compound  case  method  remark  result
gas-phase ligand exchange NiH(tmeda)Cl + BH3 → NiH2(tmeda) + BH2Cl  tmeda: tetramethylethylenediamine  ωB97M-V//ωB97X-D3(BJ)  not checked against measurements; a ground state's spin is unsure  H(TS) − H(separated reactants) at 298 K for triplet step 1 of 2 -5.5 kJ mol⁻¹
gas-phase ligand exchange Ta(N(CH3)2)5 + AlH(CH3)2 → TaH(N(CH3)2)4 + Al(N(CH3)2)(CH3)2  -  PW6B95-D3(BJ)//ωB97X-D3(BJ)  not checked against measurements  enthalpy of the singlet transition state for step 2 of 2 relative to the separated reactants at 298 K -131.5 kJ mol⁻¹
bimolecular gas-phase exchange HfCl4 + In(CH3)3 → Hf(CH3)Cl3 + In(CH3)2Cl  -  ωB97M-V//ωB97X-D3(BJ)  not checked against measurements  enthalpy of the singlet transition state for step 2 of 2 relative to the separated reactants at 298 K -27.1 kJ mol⁻¹
the gas-phase protolysis WH2Cp2 + PH3 → WH2(PH2)Cp + CpH  -  PW6B95-D3(BJ)//ωB97X-D3(BJ)  the same calculation in ωB97M-V missed its lab check on activation energies  enthalpy of the singlet transition state for step 1 of 2 relative to the separated reactants at 298 K 169.1 kJ mol⁻¹
bimolecular gas-phase exchange TaBr5 + BCl3 → TaBr4Cl + BBrCl2  -  PW6B95-D3(BJ)//ωB97X-D3(BJ)  not checked against measurements  enthalpy of the singlet transition state for step 2 of 2 relative to the separated reactants at 298 K 6.6 kJ mol⁻¹
the gas-phase silylation Pt(CH3)2(cod) + SiH2Cl2 → Pt(SiHCl2)(CH3)(cod) + CH4  cod: 1,5-cyclooctadiene  PBE0-D3(BJ)//ωB97X-D3(BJ)  not checked against measurements  enthalpy of the singlet transition state for step 2 of 2 relative to the separated reactants at 298 K 26.9 kJ mol⁻¹
gas-phase protolysis Ru(dmpd)2 + HI → Ru(dmpd)I + Hdmpd  Hdmpd: 2,4-dimethyl-1,3-pentadiene, dmpd: 2,4-dimethylpentadienyl  PBE0-D3(BJ)//ωB97X-D3(BJ)  the same calculation in ωB97M-V missed its lab check on activation energies  enthalpy of the singlet transition state for step 2 of 2 relative to the separated reactants at 298 K 1.0 kJ mol⁻¹
the gas-phase protolysis Pt(MeCp)(CH3)3 + HBr → Pt(MeCp)(CH3)2Br + CH4  -  r²SCAN-D4//ωB97X-D3(BJ)  the same calculation in ωB97M-V missed its lab check on activation energies  enthalpy of the singlet transition state for step 1 of 2 relative to the separated reactants at 298 K 70.9 kJ mol⁻¹
gas-phase ligand exchange Pt(CH3)2(cod) + SiH2I2 → Pt(CH3)(cod)I + SiH2ICH3  cod: 1,5-cyclooctadiene  PBE0-D3(BJ)//ωB97X-D3(BJ)  not checked against measurements; part of the path wasn't followed, so the barrier may be higher  enthalpy of the singlet transition state for step 1 of 2 relative to the separated reactants at 298 K 76.7 kJ mol⁻¹
gas-phase formation of Pt(SiCl3)Cl(CO)2 and HCl from PtCl2(CO)2 and SiHCl3 by silylation  -  CCSD(T)//ωB97X-D3(BJ)  not checked against measurements; a lower saddle may exist; its basis overbinds saddles with such heavy atoms, so the barrier is probably too low  enthalpy of the singlet transition state for step 2 of 2 relative to the separated reactants at 298 K 95.9 kJ mol⁻¹
gas-phase ligand exchange Pt(CH3)2(cod) + AlI3 → Pt(CH3)(cod)I + Al(CH3)I2  cod: 1,5-cyclooctadiene  PW6B95-D3(BJ)//ωB97X-D3(BJ)  not checked against measurements; the saddle lies below the separated products; part of the path wasn't followed, so the barrier may be higher  Δ‡H at 298 K referenced to the separated reactants (singlet reaction path) -77.0 kJ mol⁻¹
bimolecular gas-phase exchange Mo(CH2CHCH2)4 + BH3 → MoH(CH2CHCH2)3 + BH2CH2CHCH2  -  PBE0-D3(BJ)//ωB97X-D3(BJ)  not checked against measurements  enthalpy of the singlet transition state for step 1 of 2 relative to the separated reactants at 298 K 34.2 kJ mol⁻¹
homogeneous gas reaction in which Rh(CH2CHCH2)(CO)2 oxidatively adds GeH4 to afford RhH(CH2CHCH2)(GeH3)(CO)2  -  ωB97M-V//ωB97X-D3(BJ)  this method missed its lab check on activation energies; part of the path wasn't followed, so the barrier may be higher  Δ‡H at 298 K referenced to the separated reactants (singlet reaction path) 7.9 kJ mol⁻¹
the gas-phase ligand exchange Ir(acac)(CO)2 + TiCl4 → IrCl(CO)2 + Ti(acac)Cl3  acac: acetylacetonate  PBE0-D3(BJ)//ωB97X-D3(BJ)  not checked against measurements  enthalpy of the singlet transition state for step 2 of 2 relative to the separated reactants at 298 K -36.2 kJ mol⁻¹
gas-phase ligand exchange Ti(CH3)2Cp2 + AlH3 → TiH(CH3)2Cp + AlH2Cp  -  ωB97M-V//ωB97X-D3(BJ)  not checked against measurements  enthalpy of the singlet transition state for step 2 of 2 relative to the separated reactants at 298 K 20.0 kJ mol⁻¹
gas-phase oxidative addition IrCp + CH4 → IrH(CH3)Cp  -  CCSD(T)//ωB97X-D3(BJ)  the same calculation in ωB97M-V missed its lab check on activation energies; DFT didn't confirm the whole path; strong spin-orbit coupling is left out; its basis overbinds saddles with such heavy atoms, so the barrier is probably too low  enthalpy of the singlet transition state for step 2 of 2 relative to the separated reactants at 298 K -66.3 kJ mol⁻¹